Calculated properties

compound, symmetry, functional, bulk elastic modulus [GPa]
Ag1 Ga1 Zr4, No. 97, HSE06 hybrid DFT, 110
LaAuZnAl2, I-4m2, GGA-PBEsol, 90
Cl2 Pt1 Te1, No. 2, rVV10, 30
Ag1 Ba1 Ga1 Sn2, No. 107, GGA-PBEsol, 55